r2SCAN run on Ta2NbSi6 [C222], (001) surface, 19.7 Å film finished: work function = 4.19 eV
PBEsol run on 4H-silicon carbide (10-10) surface, 5.3 Å film, hydrogen-capped finished: electron affinity = 2.05 eV
SevenNet-l3i5 (machine-learned potential) run on Fe3Rh3Si2Ge [P-6] finished: bulk modulus = 153 GPa
RPBE run on ε-FeSi-type nickel monosilicide (110) surface, 9.5 Å film finished: density of states within about 0.2 eV of the Fermi level = 0.408 states/eV per atom
PBEsol run on LaThIr6B4 [P6/mmm] finished: energy of formation = -0.68 eV per atom
PBEsol run on La₃Y₃Nb₂O₁₄ [Pm, monoclinic] (remark: doubtful) finished: mean electron mass = 1.51 electron masses
PBEsol run on GaNbO4 [C2/m], (001) surface, 6.3 Å film finished: ionization potential = 6.95 eV
PBEsol run on LiCaSb [P4/nmm, tetragonal], bismuth replacing antimony (BiSb), under +1% of biaxial strain in the (001) plane (on the ordered crystal's own axes), 1 in 8 finished: substitution energy = 0.35 eV